PBEsol predicts that the (100) surface of Pb5S2Se2Te in I4mm (4.3 Å film) has an E_surf of 0.24 J/m^2.
PET-OMat-S (machine-learned potential) gives a (11-20)-oriented surface of LiCuHBr in #160 (7.5 Å thin film) an E_surf of 0.09 J/m^2.
In the lab, TiO2 (rutile, P42/mnm) shows a mean surface energy of 2.2 J/m² (calorimetry). r²SCAN+rVV10 gives a (110)-oriented surface of rutile titania in #136 (13.0 Å thin film) an E_surf of 0.83 J/m^2.
PBE gives a (110)-oriented surface of YPbPS in #123 (8.7 Å thin film) an E_surf of 0.45 J/m^2.
PBEsol+U predicts that a (100)-oriented surface of Sr2HfTiO6 in #87 (5.5 Å thin film) (remark: doubtful: it includes the strain energy of another functional's geometry) has an E_surf of 1.25 J/m^2.
r2SCAN predicts that a (100)-oriented surface of La2Ni2In in #127 (11.3 Å thin film) has an E_surf of 1.13 J/m^2.
When the (001) surface of KCl (Fm-3m) is measured, the surface energy is 0.11 J/m² (single crystal, (001) face, 298 K, in air, cleavage). r²SCAN+D3(BJ) gives a (001)-oriented surface of rock-salt potassium chloride in #225 (18.7 Å thin film) (remark: doubtful: it includes the strain energy of another functional's geometry) an E_surf of 0.22 J/m^2.
Measurements on Mo (Im-3m) find a mean surface energy of 1.96 J/m² (at melting point). PBEsol predicts that the (110) surface of Mo in Im-3m (15.7 Å film) (remark: doubtful: it includes the strain energy of another functional's geometry) has an E_surf of 3.17 J/m^2.
PET-OMAD-S (machine-learned potential) gives a (100)-oriented surface of Ti2Mo2CN in #119 (4.2 Å thin film) an E_surf of 2.06 J/m^2.
PBEsol predicts that the (100) surface of CeCu2Ge2 in I4/mmm (4.2 Å film) (remark: doubtful: it includes the strain energy of another functional's geometry) has an E_surf of 1.50 J/m^2.
PBE gives the (001) surface of rutile VO2 in P42/mnm (4.2 Å film) (remark: doubtful: it includes the strain energy of another functional's geometry) an E_surf of 1.43 J/m^2.
PBE gives a (110)-oriented surface of TiIrSi2 in #26 (8.9 Å thin film) (remark: doubtful: it includes the strain energy of another functional's geometry) an E_surf of 0.92 J/m^2.
PBEsol gives a (010)-oriented surface of PtPd3Ni2Si3 in #38 (21.1 Å thin film) an E_surf of 2.13 J/m^2.
PET-OMAD-S (machine-learned potential) predicts that a (11-20)-oriented surface of ordered In0.5Al0.5P in #156 (6.0 Å thin film) has an E_surf of 0.78 J/m^2.
MEAM (force field) predicts that the (110) surface of L10 NiPt in P4/mmm (9.5 Å film) has an E_surf of 2.18 J/m^2.
PBE gives a (11-20)-oriented surface of YCd2 in #191 (12.4 Å thin film) an E_surf of 0.99 J/m^2.